Formula	Symmetry	Case	Functional	Remark	CBM depth below vacuum [eV]	observed
Bi2Te3	R-3m	sheet, 2 layers	PBE+D3	-	4.42	Bi2Te3 (R-3m): electron affinity = 5.2 eV
calcium hydride (CaH₂)	Fm3̄m	(110) facet, 17.1 Å thin film	LDA	-	2.76	-
GaAlS₃ (100)	C2/m	15.1 Å thin film	PBEsol+D3	-	5.39	-
monoclinic zirconium oxide (010)	P2₁/c	7.9 Å thin film	PBE	-	1.65	ZrO2 (phase not stated): electron affinity = 2.5 eV
α-mercury(II) iodide	P4₂/nmc	2D form, 1-layer	HSE06@PBE	-	3.89	-
MgSnSSe (112̄0)	R3m	3.9 Å thin film	HSE06@PBE	-	2.65	-
ScInSb₂Te₆	-	2D form	HSEsol	doubtful	4.61	-
titanium trisulfide (TiS₃)	P2₁/m	2D form, 2-layer slab	HSEsol	-	4.80	-